First-principles data

Formula & Case & Theory & Remark & Result \\
\hline
the gas-phase oxidative addition Rh(acac) + H2 → RhH2(acac) & acac: acetylacetonate & ωB97X-D3(BJ) & a species has a lower, rearranged form & Hirshfeld charge on Rh in the product 0.31 e \\
the gas-phase dissociation CHBrI2 → CBrI2 + H & - & CCSD(T)//ωB97X-D3(BJ) & not checked against measurements & bond dissociation energy at 0 K 3.89 eV \\
O2 adsorbed on TiN(111), with a full layer of NH in the places of the next N & coverage 1.08 per nm², intact & vdW-DF2 & not checked against measurements; an idealized termination; a bond of the surface opens & adsorption energy (negative if bound) -2.55 eV \\
the aqueous oxidation of the Si-H bond of SiH(SiH3)2-H (a cluster model of silicon) by H2O2 with HCl & 3 further explicit waters, etchant at 1 mol/L, its parts already together, one-step oxidation & PBE0-D3(BJ)/SMD//B3LYP-D4 & this method missed its lab check; the change with temperature is unreliable & log10(k_Eyring/s⁻¹) per bond at 80 °C with 1 mol/L pre-associated etchant -6.0 \\